r²SCAN run on Cr1 Hf2 N4 Ti1 in I4̄m2, (100) slab, d_slab = 8.8 Å finished: near-Fermi-level density of states (DOS, window half-width ≈ 0.2 eV) = 0.245 states/eV per atom, spin polarization around the Fermi energy = 2.15 %, maximum local spin moment = 3.115 Bohr magnetons
OFR2 run on RhAl3 in P63/mmc finished: theoretical band gap E_g = 0.00 eV
PET-OMat-S (machine-learned potential) run on In1 S2 Sb3 Te4 in P1 (remark: doubtful: it includes the strain energy of another functional's geometry) finished: ΔE_f = -0.16 eV/atom
optPBE-vdW run on Ge1 Ni2 Pd2 Ti1 in P4mm (remark: doubtful: the average over energy may be far from the value at the Fermi level itself, and can even change the other way) finished: near-Fermi-level density of states (DOS, window half-width ≈ 0.4 eV) = 0.590 states/eV per atom
GGA-PBEsol run on ordered Hf₀.₅Ti₂.₅Ni₂Zn in I4/mmm (remark: doubtful: the cell and its end members may not have kept one structure) finished: mixing energy relative to Ti₃Ni₂Zn and Hf₃Ni₂Zn in the P4/mmm structure = -7.624 meV atom⁻¹
HSE run on Co2 Ni1 in I4₁/amd, (001) slab, d_slab = 15.5 Å finished: theoretical band gap E_g = 0.00 eV
HSE run on Pb2Sn2SeTe3 in R-3m finished: theoretical band gap E_g = 0.42 eV
r²SCAN run on ordered CdS₀.₅Se₀.₅ in P3m1, neutral missing selenium atom (v_Se) (site 1 of 2), 32 atoms/cell finished: theoretical widest band gap in the vicinity of the Fermi level = 1.325 eV, theoretical electronic gap between occupied and empty levels = 1.325 eV
LDA run on ordered Cd₀.₄Hg₀.₄Zn₀.₂S in F222, substitutional gallium on the mercury site (Ga_Hg), site fraction 1/6 (remark: doubtful: it includes the strain energy of another functional's geometry) finished: substitutional energy = -0.40 eV
SOGGA run on BaIn3Bi, (100) film, about 7 Å thick, with Al for the outermost In finished: work function Φ = 3.41 eV
r²SCAN run on Ga2 Pt1 Zr2 in P4/mbm, neutral hydrogen in an interstitial position (Hᵢ), 30 atoms/cell finished: near-Fermi-level density of states (DOS, window half-width ≈ 0.4 eV) = 0.340 states/eV per atom
r2SCAN+SOC run on Bi1 La3 S2 in P3̄m1, (112̄0) slab, d_slab = 6.4 Å finished: near-Fermi-level density of states (DOS, window half-width ≈ 0.2 eV) = 0.453 states/eV per atom
rev-vdW-DF2 run on Mg3Y3Pt2Al in P31m, neutral Mg-on-Al antisite, 54-atom cell, from the pure elements (remark: doubtful: it includes the strain energy of another functional's geometry) finished: formation enthalpy = 0.79 eV
LDA run on O4 Sc2 Sr1 in Fd3̄m, neutral missing strontium atom (v_Sr), 56 atoms per supercell, pure elements as reference (remark: doubtful: it includes the strain energy of another functional's geometry) finished: formation enthalpy = 9.60 eV
r²SCAN run on C3 Hf5 O2 Zr1 in P1 finished: D_calc = 11.96 g cm⁻³, mean NN distance = 2.247 Å, unit cell dimension a = 5.615 Å, b = 5.640 Å, unit cell dimension c = 5.652 Å, average distance between Zr and its 5 nearest neighbours = 2.322 Å
optB88-vdW run on Mo1 Nb4 in I4/m, (101) slab, d_slab = 8.8 Å (remark: doubtful: it includes the strain energy of another functional's geometry) finished: surface energy = 2.83 J/m2
r²SCAN run on Co3 Ir4 Ru1 in P4/mmm, (110) slab, d_slab = 3.7 Å finished: work function Φ = 5.07 eV
GGA-PBEsol run on C1 La3 Sb1 in P6₃/mmc finished: ΔE_f = -0.64 eV/atom
r2SCAN+D3(BJ) run on S7 Se1 V1 W3 in P3m1, substitutional antimony on the selenium site (Sb_Se), site fraction 1/4 finished: near-Fermi-level density of states (DOS, window half-width ≈ 0.4 eV) = 0.199 states/eV per atom, maximum local spin moment = 0.936 Bohr magnetons
r²SCAN run on Mg1 Pb1 Se2 in R3m finished: ΔE_f = -0.98 eV/atom
PET-OMat-S (machine-learned potential) run on rhombohedral BaTiO₃, substitutional platinum on the titanium site (Pt_Ti), site fraction 1/9 finished: substitutional energy = 8.06 eV
GGA-PBEsol run on ordered BiSbS₀.₅Te₂.₅, neutral missing bismuth atom (v_Bi) (next to 2 S and 4 Te) in a sheet, 20 atoms/cell (remark: doubtful: the cell, or its vacuum, may be too small for this result) finished: work function Φ = 5.08 eV
GGA-PBEsol run on Ge1 Mg1 Pd1 Pt1 in F4̄3m finished: near-Fermi-level density of states (DOS, window half-width ≈ 0.2 eV) = 0.416 states/eV per atom, average v_F = 6.832 10⁵ m/s
r²SCAN run on Ca1 Ir3 Ti2 in P4/mmm, (101) slab, d_slab = 8.7 Å finished: mean NN distance = 2.581 Å, film thickness measured between the outermost atomic centers = 7.523 Å, closest atom–atom distance = 2.378 Å
r²SCAN run on Ge3 O2 Sc4 Y2 in I4/mmm, neutral missing yttrium atom (v_Y), 33 atoms/cell finished: largest displacement of a host atom = 0.138 Å
HSE run on In1 Nb1 O4 in P2/c, substitutional lutetium on the niobium site (Lu_Nb), dopant: Lu, 12.5% finished: theoretical widest band gap in the vicinity of the Fermi level = 2.811 eV, theoretical electronic gap between occupied and empty levels = 1.811 eV, cell spin magnetic moment = 2 Bohr magnetons, maximum local spin moment = 0.818 Bohr magnetons
GGA-PBEsol run on Ti3S in Cmcm, (110) surface, 9.4 Å film finished: surface energy = 2.31 J/m2
BEEF-vdW run on Au1 La1 Ni4 in P6̄m2, neutral missing lanthanum atom (v_La), 36 atoms per supercell, pure elements as reference (remark: doubtful: it includes the strain energy of another functional's geometry) finished: formation enthalpy = 3.33 eV
LDA run on Ca3Mg6Sb2PAs3 in P31m finished: directional harmonic mean hole mass ⟨1/m_h*⟩⁻¹ = 0.226 m_e
LDA run on As2 B5 N3 in Cm, substitutional tellurium on the arsenic site (Te_As) (site 1 of 2), site fraction 1/6 (remark: doubtful: it includes the strain energy of another functional's geometry) finished: substitutional energy = 4.34 eV
HSE06+D3 run on Hf3 S4 Se1 Te1 in Cm, two-dimensional (2D) nanosheet, 1L nanosheet finished: energy of cleavage = 0.23 J/m2
PET-MAD-S 1.6 (machine-learned potential) run on CuGaAl in P4/nmm, neutral Ga vacancy, 24-atom cell, from the pure elements finished: formation enthalpy = 1.67 eV